First-principles data

Zn₂ZrGe₂ (space group Cmcm) by PBEsol (remark: without LO-TO splitting) → top zone-centre optical mode 241 cm-1
Sc₂PBi (space group R-3m), Zr atom occupying a Sc lattice site (Zr_Sc), 1 in 14 by r²SCAN → lattice constant a 3.927 Å, unit-cell parameter c 20.23 Å, ⟨d⟩ from the doped site to its 3 NNs 2.659 Å, volume change per atom -0.225 %
Ag₃Te₂(001) surface (space group P-42₁m), 10.2 Å film by AM05 → electronic DOS in a window of about ±0.2 eV centered on the Fermi energy 0.607 states/eV per atom
In₆Ga₄As₃P₃Sb₄ (space group C222) by r²SCAN (remark: doubtful: the gap is so narrow that the bands may be crossed or inverted) → calculated band gap 0.1 eV